Calculated properties

- diamond cubic Si (Fd-3m), Sb on Si's site next to interstitial C, charge +2, spin 1/2, about Cs symmetry: DD-PBE0 on HSE06 geometries net spin on all the C atoms 0.40 electrons, net spin on all the Sb atoms 0.00 electrons, net spin on all the Si atoms 0.60 electrons
- 4H-SiC (P63mc), Zn on Si's site, 4H polytype, charge 0, spin 1, on the hexagonal site of Si, about Cs symmetry: r2SCAN on HSE06 geometries net spin on all the C atoms 1.77 electrons, net spin on all the Si atoms 0.07 electrons, net spin on all the Zn atoms 0.15 electrons
- beta-Ga$_{2}$O$_{3}$, point defect C$_\text{i}$, net charge +3, electron spin 1/2, roughly Cs local symmetry: PBEsol on HSE06 geometries (remark: this charge is never the stable one) net spin on all the C atoms 0.48 electrons, net spin on all the Ga atoms 0.13 electrons, net spin on all the O atoms 0.40 electrons
- diamond (C), point defect H$_\text{i}$, q = 0, S = 1/2, approximately D$_{3d}$ symmetry: DD-PBE0 on HSE06 geometries net spin on all the C atoms 0.89 electrons, net spin on all the H atoms 0.11 electrons